Calculated properties

With DFT (r2SCAN), we obtain for an O atom (bonded to 2 In and 1 Ga; 3.78 Å from the defect) at interstitial H (charge -1; as H on metal; nearest metals In at 1.8 Å, Ga at 2.2 Å, Zn at 2.3 Å, In at 3.1 Å and In at 3.3 Å) in a-In–Ga–Zn–O with cation ratio In:Ga:Zn = 3:1:2 (remark: not checked against measurements; a learned potential made the glass; usually not the lowest form at this charge; without the cell's charged background, about 0.2 eV higher per unit of positive charge; with the core hole its sign may differ) an O 1s binding energy shift in the initial-state approximation, relative to the O mean in the pristine film of -0.44 eV and an initial-state O 1s core-level binding energy shift relative to the same atom in the defect-free structure of -0.15 eV.
With DFT (r2SCAN), we obtain for an O atom (bonded to 1 In, 1 Ga and 2 Zn; 3.09 Å from the defect) at an O vacancy (charge 0; the missing O was bonded to 1 In, 1 Ga and 2 Zn; nearest metals Ga at 1.5 Å, Zn at 1.7 Å, In at 2.3 Å, Zn at 2.6 Å and Zn at 3.3 Å) in InGaZnO$_4$ in the amorphous state (remark: not checked against measurements; a learned potential made the glass; with the core hole its sign may differ) an O 1s binding energy shift in the initial-state approximation, relative to the O mean in the pristine film of 0.46 eV and an initial-state O 1s core-level binding energy shift relative to the same atom in the defect-free structure of -0.14 eV.